Computed values

| Crystal | Space group | System | Functional | Remark | Temperature of complete disorder from a cluster expansion fitted to a machine-learned potential [K] |
|---|---|---|---|---|---|
| Pm-Au-Zn compound PmAu4Zn2 | I4/mmm, tetragonal | pair: Au Zn | PET-OMat, in a cluster expansion on structures that the potential relaxed and DFT didn't | or higher | 4000 |